rhombohedral Hf3Al4B2 (R32) / LAK (remark: doubtful: the cell and its end members may not have kept one structure) / E_mix (ref. HfB2 and HfAl2, both P6/mmm) 352.0 meV per atom